Simulation summary

At the r2SCAN+rVV10 level, Y5Si3 [P63/mcm] shows a cell volume per atom of 24.6 Å3/atom.

At the PBE+D3 level, La3LuSe6 [No. 58] shows a formation energy from the elements of -2.03 eV per atom.